- gaseous TaO(OMe)2, name: dimethoxooxotantalum: ωB97M-V without VV10//ωB97X-D3(BJ) (remark: not checked against measurements) orientationally averaged static electronic polarizability 12.2 Å³
- gaseous CH2OH, name: hydroxymethyl radical: ωB97M-V without VV10//ωB97X-D3(BJ) (remark: not checked against measurements) orientationally averaged static electronic polarizability 3.19 Å³
- gaseous YI, name: yttrium monoiodide: ωB97M-V without VV10//ωB97X-D3(BJ) (remark: not checked against measurements) orientationally averaged static electronic polarizability 22.4 Å³
- gaseous AlBr2I, name: dibromoiodoaluminium: ωB97M-V without VV10//ωB97X-D3(BJ) (remark: not checked against measurements) orientationally averaged static electronic polarizability 15.0 Å³
- gaseous SiH(OMe)2, name: hydridodimethoxosilicon: ωB97M-V without VV10//ωB97X-D3(BJ) (remark: not checked against measurements) orientationally averaged static electronic polarizability 9.71 Å³
- gaseous Mo(C2H4)(CO)3, name: tricarbonyl(ethylene)molybdenum: ωB97M-V without VV10//ωB97X-D3(BJ) (remark: not checked against measurements) orientationally averaged static electronic polarizability 17.7 Å³
- gaseous Nb(O)Me, name: methyloxoniobium: ωB97M-V without VV10//ωB97X-D3(BJ) (remark: not checked against measurements) orientationally averaged static electronic polarizability 12.1 Å³
- gaseous AlCl3(NH3), name: amminetrichloroaluminium: ωB97M-V without VV10//ωB97X-D3(BJ) (remark: not checked against measurements) orientationally averaged static electronic polarizability 11.2 Å³